| compound | case | theory | remark | C_Q (e²qQ/h) of ¹⁷O [MHz] |
|---|---|---|---|---|
| InGaZnO$_4$ (amorphous) | O atom (bonded to 2 In and 1 Zn; 3.83 Å from the defect) at interstitial H (charge -1; as a hydroxyl; nearest metals Zn at 2.6 Å, Zn at 2.7 Å, In at 2.7 Å, Ga at 3.1 Å and Ga at 3.3 Å) | HSE06 on r2SCAN geometries | such values missed their lab check; a learned potential made the glass; metals trap two of the electrons, and in HSE06 such forms are almost never as stable as charge +1; includes a lasting rearrangement of the glass | 5.96 |